First-principles data

formula  space group  method  compression modulus [GPa]
BaCu₂P₂  I4/mmm  MACE-MPA-0 (machine-learned potential)  58
In₂B₅N₆P  R3m  PET-MAD-S 1.6 (machine-learned potential)  211
Sc2WB6  P6/mmm  PET-OMAD-S (machine-learned potential)  222
ordered Hf₀.₅Ti₀.₅Al  P4/mmm  SevenNet-0 (machine-learned potential)  114
Sc₂HfPt₃  Immm  SevenNet-l3i5 (machine-learned potential)  149
Zr4V3CrGe4  C2/m  PBEsol  163
Ni2CuAl3  Cmmm  PBEsol  160
RuAgGaAl  F4̄3m  MACE-MPA-0 (machine-learned potential)  139
TiTa₂C₂  Immm  HSEsol  249
ordered In₀.₂Ga₀.₈P₀.₂As₀.₈  R3m  PET-OMat-S (machine-learned potential)  58
yttrium(III) selenide  C2/c  PBEsol  47
VMo  Cmmm  PBEsol  241
BeZn₄S₄Te  R3m  MACE-MPA-0 (machine-learned potential)  64
RbSrIrH₆  F4̄3m  PBEsol  35
ordered CdS₀.₇₅Te₀.₂₅  Cm  PET-OMAD-S (machine-learned potential)  53
Ti2CuPtGa2  P-6m2  SevenNet-l3i5 (machine-learned potential)  140
PdO₂F₂  P1̄  rVV10  34
W2Mo2Si5Ge3  I4mm  PET-OMat-S (machine-learned potential)  188
La2Lu4CuAg  I4mm  PBEsol  50
TiVC₂  R3m  PBEsol  284
SiWO₅  C2/c  SevenNet-0 (machine-learned potential)  70
VRu₂Si  P4/mmm  PET-OMAD-S (machine-learned potential)  266
Pb₂Sn₂MgTe₅  R3m  PBEsol  47
Pt3Cu2  R-3m  MEAM (force field)  210